Formula	Symmetry	Case	Method	Result	expt.
rock-salt CdTe	Fm-3m	-	DFT (r2SCAN)	cell parameter a 6.086 Å; density 7.071 g/cm^3; mean nearest-neighbour (NN) spacing 3.043 Å; mean interatomic distance between cadmium and its 6 nearest neighbouring atoms 3.043 Å	CdTe (F-43m): density = 5.86 g/cm³ (300 K)
SnGeSe4	C2/m, monoclinic	atomically thin sheet, 2 ML	PBE+D3	ionization energy 5.69 eV	-